{"formula": "brannerite-type CoV2O6(001) surface", "case": "terminated by O over V, from the bulk band edges", "xc": "HSE06 hybrid DFT", "VBM depth below vacuum [eV]": 7.22}
{"formula": "beta-GaS", "case": "sulfur-site vacancy", "xc": "r2SCAN+rVV10 with HSE06 band edges", "acceptor level (0/-1) above Ev [eV]": 1.69, "acceptor level (0/-1) below Ec [eV]": 0.64, "double acceptor level (-1/-2) above Ev [eV]": 2.15, "double acceptor level (-1/-2) below Ec [eV]": 0.18}
{"formula": "GaN", "case": "fluorine-hydrogen pair (F_N–H_i)", "xc": "r2SCAN meta-GGA", "transition level (+3/+1) above Ev [eV]": 0.57}
{"formula": "hexagonal GeO2", "case": "gallium-for-germanium substitution, in the growth that favours it most", "xc": "r2SCAN with HSE06 band edges", "defect formation energy with EF halfway between the VBM and CBM [eV]": 1.64}
{"formula": "Ti2RhIrAs2", "sg": "Pm", "case": "silicon-for-arsenic substitution, site 1b at 0.62 0.5 0.38, in the growth that favours it most", "xc": "r2SCAN with HSE06 band edges", "defect formation energy with EF halfway between the VBM and CBM [eV]": -0.08}
{"formula": "AgCdInS3", "sg": "Cm", "case": "cadmium-on-indium antisite defect, in the growth that favours it most", "xc": "r2SCAN+rVV10 with HSE06 band edges", "remark": "further charges may be stable", "defect formation energy with EF halfway between the VBM and CBM [eV]": 0.35}
{"formula": "Be2Si2As3P", "sg": "C2", "case": "arsenic-site vacancy, site 4c at 0.25 0.26 0.77", "xc": "r2SCAN with HSE06 band edges", "spectral width of the emission at T = 300 K (e⁻ capture, initial q = +1) [eV]": 0.27}
{"formula": "Cu2ZnSi0.917Ge0.083Te4", "sg": "I-42m", "case": "random alloy", "xc": "HSE06 hybrid DFT", "theoretical band gap with SOC [eV]": 0.78, "theoretical direct band gap [eV]": 1.07, "theoretical band gap bowing parameter [eV]": 0.62}
{"formula": "Fe5Si(01-12) surface", "sg": "P-3m1", "case": "terminated by Fe5Si over Fe5Si", "xc": "r2SCAN meta-GGA", "surface formation energy [J m⁻²]": 2.28}
{"formula": "AgScP2S6", "sg": "P-31c", "case": "arsenic-for-sulfur substitution, in the growth that favours it most", "xc": "r2SCAN+rVV10 with HSE06 band edges", "formation energy in the +1 charge state with the Fermi level at the valence band maximum [eV]": 0.84, "formation energy in the 0 charge state with the Fermi level at the valence band maximum [eV]": 1.44, "formation energy in the -1 charge state with the Fermi level at the valence band maximum [eV]": 2.84}
{"formula": "Ba3SiO5", "sg": "I4/mcm", "case": "neutral oxygen-site vacancy, site 16l at 0.13 0.63 0.34, O-rich", "xc": "r2SCAN meta-GGA", "unrelaxed defect formation energy [eV]": 6.33, "change in total magnetic moment [Bohr magnetons]": 0.0}
{"formula": "HgBiSb", "sg": "I4mm", "xc": "r2SCAN+rVV10", "density of states at the Fermi level with spin-orbit coupling [per eV per atom]": 0.33}
{"formula": "ZrSe3", "sg": "P21/m", "case": "zirconium-site vacancy, in the growth that favours it most", "xc": "r2SCAN+rVV10 with HSE06 band edges", "formation energy in the -1 charge state with the Fermi level at the valence band maximum [eV]": 3.39, "formation energy in the -2 charge state with the Fermi level at the valence band maximum [eV]": 4.06, "formation energy in the -3 charge state with the Fermi level at the valence band maximum [eV]": 5.38, "formation energy in the -4 charge state with the Fermi level at the valence band maximum [eV]": 7.13}
{"formula": "TiCuSn(10-10) surface", "sg": "P63mc", "case": "terminated by CuSn over 2 Ti", "xc": "r2SCAN meta-GGA", "tensile surface stress τ averaged over in-plane directions [N/m]": 3.0}
{"formula": "kusachiite (Bi2CuO4)", "case": "copper vacancy (V_Cu) diffusion, ion charge: 2, path: the easiest that leads in all three directions", "xc": "r2SCAN on a learned potential's paths", "activation energy for migration in all three dimensions [eV]": 3.34}
{"formula": "K2Te", "sg": "Fm-3m", "case": "tellurium self-interstitial", "xc": "r2SCAN+rVV10 with HSE06 band edges", "remark": "further charges may be stable", "zero-phonon line (ZPL) for hole capture at q = -1 [eV]": 1.87, "Franck–Condon relaxation energy on hole trapping by the -1 charge state [eV]": 1.03, "emission maximum assuming radiative hole capture by a center of charge -1 [eV]": 0.85, "emission FWHM at 300 K for hole capture in charge state -1 [eV]": 0.54}
{"formula": "BaWO4", "sg": "P21/c", "case": "O vacancy, site 4e at 0.22 0.73 0.55", "xc": "r2SCAN with HSE06 band edges", "remark": "further charges may be stable", "double donor level (+2/+1) above Ev [eV]": 3.79, "double donor level (+2/+1) below Ec [eV]": 1.34, "donor level (+1/0) above Ev [eV]": 3.83, "donor level (+1/0) below Ec [eV]": 1.30}
{"formula": "TiNb3N4", "sg": "Pm-3m", "case": "(221) surface, ending in half a plane of Nb2N2 over TiNbN2", "xc": "r2SCAN meta-GGA", "work function φ [eV]": 3.96}
{"formula": "Zn3O(SO4)2", "sg": "P21/m", "case": "copper-for-zinc substitution, site 2a at 0 0 0", "xc": "r2SCAN with HSE06 band edges", "zero-phonon line (ZPL) for hole capture at q = -1 [eV]": 3.66, "Franck–Condon relaxation energy on hole trapping by the -1 charge state [eV]": 1.46, "mean phonon energy Eph for capture of a hole by the -1 charge state [meV]": 53, "crossing-point barrier for nonradiative multiphonon hole capture by the center in charge state -1 [eV]": 0.83, "emission maximum assuming radiative hole capture by a center of charge -1 [eV]": 2.20, "emission FWHM at 300 K for hole capture in charge state -1 [eV]": 0.74}
{"formula": "alpha-Al2O3", "sg": "R-3c", "case": "F on O's site next to La on Al's site", "xc": "HSE06 hybrid DFT", "remark": "the host may rearrange around F_O–La_Al(+3)", "pairing energy (p-type limit, EF = Ev, positive = bound) [eV]": -0.18}
{"formula": "Hg2GeO4", "sg": "Fddd", "case": "nitrogen-for-oxygen substitution", "xc": "HSE06 hybrid DFT", "donor level (+1/0) above Ev [eV]": 0.51, "donor level (+1/0) below Ec [eV]": 1.78, "acceptor level (0/-1) above Ev [eV]": 1.66, "acceptor level (0/-1) below Ec [eV]": 0.63}
{"formula": "alpha-Bi2Mo3O12", "case": "oxygen self-interstitial", "xc": "r2SCAN with HSE06 band edges", "remark": "further charges may be stable", "unpaired-spin count for q = +2": 2, "unpaired-spin count for q = +1": 1, "unpaired-spin count for q = 0": 0.00, "unpaired-spin count for q = -2": 0.00}
{"formula": "Zn2As2O7", "sg": "C2/c", "case": "zinc-site vacancy, site 8f at 0.18 0.31 0.71, in the growth that favours it most", "xc": "r2SCAN with HSE06 band edges", "formation energy in the +1 charge state with the Fermi level at the valence band maximum [eV]": 3.36, "formation energy in the -1 charge state with the Fermi level at the valence band maximum [eV]": 5.46, "formation energy in the -2 charge state with the Fermi level at the valence band maximum [eV]": 7.48}
{"formula": "ordered Hg0.5Cd0.5O", "sg": "R-3m", "case": "indium-for-cadmium substitution", "xc": "DD-RSH-CAM", "donor level (+1/0) above Ev [eV]": 2.79, "donor level (+1/0) below Ec [eV]": 0.07}